Computed values

crystal & space group & case & measured & method & remark & result \\
\hline
inverse spinel Zn2SnO4 & Imma & - & - & PBE & - & atomic volume 12.1 Å³/atom \\
LaYbTi2O6 & P4/mmm & - & - & MACE-MPA-0 (machine-learned potential) & without LO-TO splitting & maximum zone-center phonon frequency (no LO-TO splitting) 618 1/cm \\
hexagonal MoTe₂ & - & +2.4% uniaxial strain along [1-100] & - & LDA & - & hole conductivity effective mass (directional harmonic mean) 1.358 m_0; ΔE vs. the undeformed cell 5.172 meV/atom; uniaxial normal stress (compression negative) 2.882 GPa \\
LaTa3O9 & C2/m & +2% uniaxial strain along [010] & - & rev-vdW-DF2 & doubtful & electron band mass 0.47 m_0 \\
AgInGa₂ & C2/m & - & - & PBE & - & heat of formation 0.03 eV per atom \\
α-Ge₃N₄ & - & +3.6% uniaxial strain along [0001] & - & PBEsol & - & ΔE vs. the undeformed cell 12.78 meV/atom; uniaxial normal stress (compression negative) 9.186 GPa \\
ordered InP₀.₂As₀.₈ & I-4m2 & - & - & MACE-MPA-0 (machine-learned potential) & - & bulk modulus 56 GPa \\
Ga₂Se₃ & R-3c & - & Ga2Se3 (phase not stated): band gap 1.9 eV & PBE & - & calculated E_gap 0.00 eV \\